First-principles data

Formula	Symmetry	Case	Theory	Remark	Result
Hg₂CdSeTe₂	P3m1, no. 156	-	PBE	-	computed occupied-unoccupied gap 0.000 eV
AlBNP	P3m1	neutral H interstitial, 36-atom cell	HSE06	-	computed occupied-unoccupied gap 0.000 eV
InGa3Se3S	P3m1	Cd substituting for Ga (site 1 of 3), 16.7% Cd	PBE+D3(BJ)	-	computed occupied-unoccupied gap 0.000 eV
Te₈I	P1, no. 1	middle pair	LDA	-	computed occupied-unoccupied gap 0.000 eV
PtSnS₂Se₂	P3m1, no. 156	P replacing S (next to 3 Pt), 1 in 8	HSE06	doubtful: the moment doesn't fit the electron count, so bands are partly filled on this k-mesh	computed occupied-unoccupied gap 0.000 eV; total spin moment per cell 0.523 μB; largest atomic spin magnetic moment 0.095 μB
GaTlPAs	Pmm2, no. 25	Si replacing Ga, 12.5% Si	PBE+D3(BJ)	-	computed occupied-unoccupied gap 0.000 eV
Ag₂NaSbS₄	I-42m, no. 121	neutral Na-on-Sb antisite, 32-atom cell	PBE	-	computed occupied-unoccupied gap 0.000 eV
ordered SnS₁.₅Se₀.₅	P3m1, no. 156	As replacing S (site 2 of 3), under +1% of biaxial strain in the (0001) plane, 1 in 12	HSEsol	-	computed occupied-unoccupied gap 0.204 eV; total spin moment per cell 0.997 μB; largest atomic spin magnetic moment 0.236 μB